We ran r2SCAN on La2YIn (I4/mmm) and found that its volume-normalized absorption cross section of a small nanosphere in water (400–700 nm) is 16 μm²/μm³ and its volume-normalized absorption cross section of a small nanosphere in water (700–1350 nm) is 4.6 μm²/μm³.
When ScIrGa5 (No. 123) is calculated with r2SCAN, the volume-normalized absorption cross section of a small nanosphere in water (400–700 nm) is 15 μm²/μm³ and the volume-normalized absorption cross section of a small nanosphere in water (700–1350 nm) is 5.4 μm²/μm³.
We ran r2SCAN on La2Rh3PtIn2 (P3m1) and found that its volume-normalized absorption cross section of a small nanosphere in water (400–700 nm) is 18 μm²/μm³ and its volume-normalized absorption cross section of a small nanosphere in water (700–1350 nm) is 5.7 μm²/μm³.
When Sr2Au3P (No. 25) is calculated with r2SCAN, the volume-normalized absorption cross section of a small nanosphere in water (400–700 nm) is 16 μm²/μm³ and the volume-normalized absorption cross section of a small nanosphere in water (700–1350 nm) is 8.3 μm²/μm³.